Simulation summary

formula	space group	case	method	remark	result
beta-ditantalum nitride	-	-	DFT-LDA	-	density of states within about 0.4 eV of the Fermi energy 0.384 states/eV per atom
CaNbBi$_2$O$_8$ (calcium niobium bismuth oxide)	Cmmm	(1 0 0) surface, 10.4 Å slab	r²SCAN+D3(BJ)	-	electron work function 6.8 eV
Sn3TiTe8	R-3m	-	HSE06+D3(BJ)	-	density of states within about 0.4 eV of the Fermi energy 0.434 states/eV per atom
high-pressure clinoenstatite (magnesium metasilicate)	C2/c	Pb incorporated on the Si sublattice, with 12.5% lead	HSE06 hybrid DFT	-	cell length a 9.596 Å; b lattice parameter 8.947 Å; lattice parameter c 5.101 Å; average nearest-neighbor distance at the 4-coordinate dopant site 2.026 Å; volume change per atom 4.518 %
Ag$_5$PO$_4$Se	P4/nmm	Sn incorporated on the P sublattice, 1/4 substitution	r2SCAN meta-GGA	-	substitution energy 5.6 eV
Zn$_3$Al$_2$Zr$_3$N$_8$ (zinc aluminum zirconium nitride)	Cm	neutral Zn self-interstitial, 32-atom host supercell, chemical potentials taken from the elemental phases	DFT (PBEsol)	-	energy of formation 2.7 eV
PtPdTe$_4$ (platinum palladium telluride)	-	(110) film, thickness: approx. 12 Å, indexing: ordered cell, substitution: S for outermost Te	DFT (PBEsol)	-	density of states within about 0.2 eV of the Fermi energy 0.459 states/eV per atom
HfTi$_2$Ga$_2$ intermetallic	P4/mbm	(1 0 0) surface, 3.6 Å slab	HISS	-	calculated VBM–CBM gap 0.0 eV
sodium scandium chromium selenide (Na2ScCrSe4)	P2/m, no. 10	S dopant on a Se site (S_Se) (next to 1 Cr, 3 Na and 2 Sc), substitution level 1/16	r2SCAN meta-GGA	-	cell length a 6.617 Å; b lattice parameter 3.834 Å; lattice parameter c 7.193 Å; average nearest-neighbor distance at the 6-coordinate dopant site 2.750 Å; volume change per atom -0.855 %
Ta$_3$V$_2$CN$_4$	P$\bar{6}$m2	Zr incorporated on the Ta sublattice (site 1 of 2), 1/12 substitution	BEEF-vdW	-	density of states within about 0.4 eV of the Fermi energy 0.460 states/eV per atom
Cs$_2$InBr$_5$ (cesium indium bromide)	P4/mmm	-	HSE06 hybrid DFT	-	isotropic shear modulus μ (Hill approximation) 4.22 GPa; polycrystalline Young's modulus (Hill) 10.95 GPa; elastic tensor component C$_{11}$ 16.29 GPa; elastic tensor component C$_{12}$ 1.43 GPa; elastic tensor component C$_{13}$ 4.55 GPa; elastic tensor component C$_{33}$ 34.47 GPa
Sr$_3$Hf$_2$O$_7$ (strontium hafnium oxide)	Ccce	P incorporated on the O sublattice (site 2 of 3), 1/14 substitution	r²SCAN+D3(BJ)	-	substitution energy 6.4 eV
SrMg$_3$Cu intermetallic	P2$_1$/m	neutral vacant Sr site, 60-atom host supercell, chemical potentials taken from the elemental phases	HSE06 hybrid DFT	doubtful: it includes the strain energy of another functional's geometry	energy of formation 1.7 eV
BaPbOsO$_6$ (barium lead osmium oxide)	P312	neutral interstitial Xe atom, 27-atom host supercell, chemical potentials taken from the elemental phases	DFT (PBEsol)	-	energy of formation 1.7 eV
rubidium tetrabromoaurate (RbAuBr$_4$)	P2$_1$/c	(0 0 1) surface, 13.1 Å slab	HSE06 hybrid DFT	-	ionization potential 7.5 eV
Mg2FeO4	I41/amd	neutral Fe vacancy, 28-atom cell	DFT (PBEsol)	-	density of states within about 0.4 eV of the Fermi energy 0.348 states/eV per atom; spin polarization near E$_F$ 50.84 %; total spin magnetic moment of the cell 7.923 Bohr magnetons; maximum spin magnetic moment on a single atom 2.990 Bohr magnetons
Hf3Si	-	(111) film, about 7 Å thick, with Ti for the outermost Hf	r2SCAN meta-GGA	doubtful	electron work function 4.1 eV
Ag$_5$Al$_7$ intermetallic	Pm	Au incorporated on the Ag sublattice (site 1 of 4), 1/10 substitution	DFT (PBEsol)	doubtful	density of states within about 0.4 eV of the Fermi energy 0.271 states/eV per atom
chalcopyrite-type ZGP	-	Be incorporated on the Ge sublattice, 1/10 substitution	HSE06 hybrid DFT	-	substitution energy 1.7 eV
Ba$_2$Ga$_3$Ge (barium gallium germanide)	P6/mmm	-	r2SCAN meta-GGA	-	volumetric mass density 5.452 g/cm3; average nearest-neighbor distance ⟨d$_{NN}$⟩ 2.878 Å; cell length a 8.741 Å; lattice parameter c 5.123 Å; average distance d$_{avg}$ from Ga to the 3 nearest atoms 2.521 Å; average distance d$_{avg}$ from Ge to the 3 nearest atoms 2.530 Å
TiS$_2$I$_2$	C2/m	neutral Ti-on-I antisite, 30-atom host supercell, chemical potentials taken from the elemental phases	rVV10	doubtful	energy of formation 2.0 eV
Ti$_2$Sn intermetallic	P6$_3$/mmc	(10$\bar{1}$0) surface, 4.1 Å slab	DFT (PBEsol)	doubtful	density of states within about 0.2 eV of the Fermi energy 2.038 states/eV per atom
Pd$_7$Cu$_5$ intermetallic	-	(100) film, ~7 Å slab cut parallel to {10-10} of the hexagonal parent structure, with Ni occupying the outermost Cu sites	HSE06 hybrid DFT	-	density of states within about 0.2 eV of the Fermi energy 0.318 states/eV per atom; spin polarization near E$_F$ -4.49 %; maximum spin magnetic moment on a single atom 1.519 Bohr magnetons
Pu$_3$Ga intermetallic	Pm$\bar{3}$m	(1 1 1) surface, 10.3 Å slab	r2SCAN meta-GGA	not the ground state	electron work function 3.0 eV
CaYCu$_2$Ge$_2$ (calcium yttrium copper germanide)	P$\bar{3}$m1	(11$\bar{2}$0) surface, 8.4 Å slab	HISS	-	calculated VBM–CBM gap 0.0 eV
LaYAgAl	F-43m	neutral La vacancy, 32-atom cell	revTPSS	-	density of states within about 0.4 eV of the Fermi energy 0.920 states/eV per atom
ordered Cd$_{0.25}$Hg$_{0.25}$Zn$_{0.5}$Te	I$\bar{4}$	-	r2SCAN meta-GGA	-	isotropic shear modulus μ (Hill approximation) 19.26 GPa; polycrystalline Young's modulus (Hill) 50.55 GPa; largest normal-mode wavenumber at the simulation cell's Brillouin-zone center 176.4 1/cm; E$_{mix}$ (ref. HgZnTe$_2$ and CdZnTe$_2$, both I$\bar{4}$2d) 0.440 meV atom⁻¹; Poisson's ratio (Hill) 0.312; longitudinal wave speed c$_L$ in a polycrystal 3.353 km/s
CaAu6Zn6	P6/mmm	neutral Zn vacancy, 39-atom cell, from the pure elements	HSE06 hybrid DFT	doubtful: it includes the strain energy of another functional's geometry	energy of formation 0.8 eV
MnFe$_3$PtPd intermetallic	Pmm2	(1 1 0) surface, 8.5 Å slab	PET-OMat-S (machine-learned potential)	-	surface energy γ 1.9 J m-2
LiBa$_4$Ta$_3$O$_{12}$ (lithium barium tantalum oxide)	Im$\bar{3}$m	neutral vacant Ta site, periodic cell with 40 atoms	HSE06 hybrid DFT	doubtful	calculated largest eigenvalue gap in the neighborhood of the Fermi level 1.690 eV
copper germanium sulfide (Cu$_2$GeS$_3$)	Cmc2$_1$	(1 0 0) surface, 11.0 Å slab	r²SCAN+rVV10	-	ionization potential 5.1 eV
Ti$_5$CrC$_2$N$_4$	P1	neutral interstitial H atom, periodic cell with 24 atoms	optPBE-vdW	-	density of states within about 0.4 eV of the Fermi energy 0.397 states/eV per atom; spin polarization near E$_F$ 0.15 %; total spin magnetic moment of the cell 3.456 Bohr magnetons; maximum spin magnetic moment on a single atom 1.948 Bohr magnetons